Calculated properties

CaGa2O4 (Cmcm)
functional: G0W0 with spin-orbit coupling
theoretical electronic band gap: 5.0 eV

ZrGe2 (Fddd)
functional: r²SCAN, from the Fermi surface
average Drude plasma frequency: 5.46 eV

Na3Dy4AgCu24O32 (Im-3, cubic)
functional: r²SCAN+U
volume: 11 Å^3/atom

calcite-type AlBO3 (R-3c)
functional: HSE
theoretical minimum direct energy gap: 8.09 eV
calculated density: 3.61 g cm⁻³
E_compound − E_competing phases: 26 meV/atom

Sc4ZrN5 (I4/mmm, tetragonal)
functional: GGA-PBEsol
volume: 11 Å^3/atom

Ca4Ga2PaTaO12 (P-1, triclinic)
functional: HSE
theoretical electronic band gap: 5.3 eV

Ag2HfS3 (P31m, trigonal)
functional: r²SCAN+rVV10
compression modulus: 79 GPa

Li6MgTe4 (P42/nmc, tetragonal), (201)-oriented surface, against: InP
functional: HSE06, as a correction to r²SCAN+rVV10
HSE06-calculated ionization energy (IE): 5.12 eV
electron affinity χ calculated with HSE06: 1.78 eV

Hf2Ta4C5 (C2, monoclinic)
functional: r²SCAN
compression modulus: 255 GPa

Mg2Si5N8 (Cc, monoclinic)
functional: the study of doping limits (r²SCAN, against HSE06's band edges)
n-type pinning energy below the CBM: 1.00 eV

Al31Bi2Sb15As16 (P1, triclinic)
functional: r²SCAN with spin-orbit coupling
electronic band gap Eg at the r²SCAN+SOC level: 0.49 eV

TiSn6O8 (F-43m, cubic)
functional: r²SCAN+rVV10
compression modulus: 36 GPa